[r2SCAN] Cd2Pd3 (space group I4/mmm): density = 10.95 g/cm³, mean distance to the nearest neighbour = 2.784 Å, lattice constant a = 3.042 Å, lattice constant c = 17.84 Å, mean distance from the Cd site to its 8 nearest neighbours = 2.799 Å